Formula, Space group, Functional, Conduction-band effective mass [m0]
InCrS₃, Cmc2₁, r2SCAN meta-GGA, 1.09